Simulation summary

With DFT-r2SCAN, we obtain for a fluorine substitutional on oxygen (F_{O}) (next to 2 Sn) in Sn2ScBa3O9 (P-3m1, No. 164) (1/18 substitution) a substitution energy of -3.09 eV.

Calculations on a K-for-Rb substitution in RbICl (P-1) (substituted fraction x = 1/10) with MACE-MPA-0 (machine-learned potential) yield a substitution energy of 0.04 eV.

With DFT-PBEsol, we obtain for a chlorine substitutional on iron (Cl_{Fe}) (4-fold site) in magnetite (iron(II,III) oxide) (Fd-3m, No. 227) (1/12 substitution) (remark: doubtful: the cell isn't fully relaxed) a substitution energy of 3.24 eV.

Calculations on a tin substitutional on indium (Sn_{In}) (site 1 of 3) in Al3GaIn3P7 (R3m, No. 160) (1/9 substitution) with DFT-r2SCAN yield a substitution energy of 1.62 eV.

Calculations on a magnesium substitutional on germanium (Mg_{Ge}) in Cr3Ge (Pm-3n, No. 223) (1/8 substitution) with SevenNet-l3i5 (machine-learned potential) yield a substitution energy of 1.67 eV.

With DFT-r2SCAN, we obtain for a platinum substitutional on copper (Pt_{Cu}) in Al4CuCo3 (P2/m, No. 10) (1/4 substitution) a substitution energy of -1.33 eV.

Calculations on a copper substitutional on aluminum (Cu_{Al}) in Al12W (Im-3, No. 204) (1/48 substitution) with AM05 (remark: doubtful: it includes the strain energy of another functional's geometry) yield a substitution energy of 0.46 eV.

With MACE-MPA-0 (machine-learned potential), we obtain for Al substituting for Si in Hf4SiN2 (Cmcm) (1 in 4) a substitution energy of 1.02 eV.

Calculations on a bismuth substitutional on selenium (Bi_{Se}) (site 4 of 6) in TeSe3O (P1, No. 1) (1/18 substitution) with DFT-r2SCAN yield a substitution energy of 1.08 eV.

With DFT-HSE06, we obtain for a gallium substitutional on vanadium (Ga_{V}) in zircon-type yttrium orthovanadate (1/8 substitution) (remark: doubtful: it includes the strain energy of another functional's geometry) a substitution energy of 8.54 eV.

Calculations on a tin substitutional on antimony (Sn_{Sb}) (next to 1 Au, 2 Pt and 1 Sb) in AuPt3Sb8 (R-3, No. 148) (1/16 substitution) with MACE-MPA-0 (machine-learned potential) yield a substitution energy of -0.02 eV.

With MACE-MPA-0 (machine-learned potential), we obtain for a germanium substitutional on phosphorus (Ge_{P}) (6-fold site) in Al2Ca3P4 (C2/c, No. 15) (1/16 substitution) a substitution energy of 1.89 eV.

Calculations on a tin substitutional on gallium (Sn_{Ga}) (site 5 of 5) in Al2Ga5Sb7 (Cm, No. 8) (1/15 substitution) with DFT (LDA) (remark: doubtful: it includes the strain energy of another functional's geometry) yield a substitution energy of 0.81 eV.

With BLYP, we obtain for a zinc substitutional on aluminum (Zn_{Al}) (next to 4 Sb) in Al2GaPSb2 (P3m1, No. 156) (1/18 substitution) (remark: doubtful: it includes the strain energy of another functional's geometry) a substitution energy of 0.91 eV.

With DFT-HSE06, we obtain for a silver substitutional on zinc (Ag_{Zn}) in chalcopyrite-type zinc germanium phosphide (1/10 substitution) (remark: doubtful: it includes the strain energy of another functional's geometry) a substitution energy of 2.05 eV.

With DFT-PBEsol, we obtain for Sn substituting for V in Mg3V2O8 (Cmce) (1 in 4) a substitution energy of 5.76 eV.

With DFT-r2SCAN, we obtain for a zinc substitutional on gallium (Zn_{Ga}) (site 1 of 4) in AlGa2AsSb2 (Pm, No. 6) (1/8 substitution) a substitution energy of 0.57 eV.

Calculations on a rhenium substitutional on germanium (Re_{Ge}) in thortveitite-type scandium pyrogermanate (C2/m, No. 12) (1/6 substitution) with r²SCAN+D3(BJ) (remark: doubtful: it includes the strain energy of another functional's geometry) yield a substitution energy of 3.31 eV.

With DFT-PBEsol, we obtain for a gold substitutional on platinum (Au_{Pt}) in Pt4LaCa (F-43m, No. 216) (1/16 substitution) a substitution energy of 0.49 eV.

With DFT-PBEsol, we obtain for an arsenic substitutional on niobium (As_{Nb}) in A15 niobium-germanium (1/24 substitution) a substitution energy of -0.27 eV.

With DFT-HSE06, we obtain for a carbon substitutional on nitrogen (C_{N}) (3-fold site) in a sheet of ditungsten trinitride (W2N3) (1/21 substitution) (remark: doubtful: the cell isn't fully relaxed) a substitution energy of 2.26 eV.

Calculations on a tellurium substitutional on chlorine (Te_{Cl}) in BaH2O7Cl2 (C2/c, No. 15) (1/4 substitution) with DFT-r2SCAN yield a substitution energy of -1.90 eV.

Calculations on an indium substitutional on silicon (In_{Si}) in KCsSiH6 (F-43m, No. 216) (1/8 substitution) with OFR2 (remark: doubtful: it includes the strain energy of another functional's geometry) yield a substitution energy of 2.95 eV.

Calculations on Be substituting for B in Li2AlBS4 (I-4) (1 in 8) with DFT-HSE06 yield a substitution energy of 0.75 eV.